Simulation summary

At the PBE+D3(BJ) level, MgZn3O4 (space group Cm) (P3m1 order) (remark: doubtful: it includes the strain energy of another functional's geometry) shows a total energy with respect to the Pm configuration with 38% unlike-atom pairs of 1.130 meV/atom.
According to DFT (PBEsol), Mg2CdFeO4 (space group P4/mmm) has a mean atomic volume of 11.6 Å^3/atom.
According to DFT (PBE), Sc2BN3 (space group C2/m) has a ΔHf of -1.07 eV/atom.
At the WC level, Sr2ZrRuO6 (space group C2/m) (-2.4% uniaxial strain along [001]) shows a magnetic moment per atom of 0.20 μ_B/atom.
According to PET-OMat-S (machine-learned potential), CoPdSi2 (space group P21) (-1.5% uniaxial strain along [010]) has a mean atomic volume of 12.5 Å^3/atom.
At the PBE+D3 level, Cd4SbB3O10 (space group Cm) shows a theoretical energy band gap of 1.88 eV.
At the DFT (r2SCAN) level, rock-salt LaSb (space group Fm-3m) (+1.5% biaxial strain in the (001) plane) (remark: doubtful) shows an electronic density of states near the Fermi level (within about 0.2 eV) of 0.063 states/eV per atom.
According to DFT (PBE), Ce3Ga (space group Pm-3m) (at 0.5 GPa) has an electronic density of states near the Fermi level (within about 0.2 eV) of 2.923 states/eV per atom and an average vF of 1.208 10⁵ m/s.
At the PET-OMat-S (machine-learned potential) level, Sn2GeS3 (space group P-3m1) shows a mean atomic volume of 23.3 Å^3/atom.
According to DFT (PBE), InGaAlAs3 (space group P3m1) (+1.5% uniaxial strain along [11-20], other dimensions held) has a lowest zone-center optical phonon frequency (negative if imaginary) of 45.78 1/cm.
At the DFT (PBEsol) level, Ti2Cd (space group I4/mmm) (at 1.5 GPa) (remark: doubtful: the average over energy may be far from the value at the Fermi level itself, and can even change the other way) shows an electronic density of states near the Fermi level (within about 0.2 eV) of 0.639 states/eV per atom.
According to DFT (PBEsol), Chevrel-phase LiMo6Se8 has a mean atomic volume of 19.7 Å^3/atom.